Computed values

gaseous InMe2(NEtMe), name: (ethylmethylamido)dimethylindium by PBE0-D3(BJ)//ωB97X-D3(BJ) (remark: not checked against measurements) → ionization energy without geometry relaxation 7.25 eV, adiabatic ionization energy (AIE) 6.71 eV, electron affinity E(optimized neutral) − E(optimized anion) 0.34 eV, VDE (anion) 1.07 eV
gaseous AsMe2, name: dimethylarsenic by r2SCAN-D4//ωB97X-D3(BJ) (remark: not checked against measurements) → ionization energy without geometry relaxation 8.09 eV, vertical electron affinity 0.47 eV, electron affinity E(optimized neutral) − E(optimized anion) 0.57 eV, VDE (anion) 0.57 eV